{"compound": "Rb6Cu3MnTa2Se4S8", "space_group": "Fddd", "method": "DFT-r2SCAN", "remark": "the magnetic order is undecided", "largest atomic moment [μB]": 2.46, "magnetisation [T]": 0.03, "lead of parallel spins over the best other order [meV per magnetic atom]": 0.0}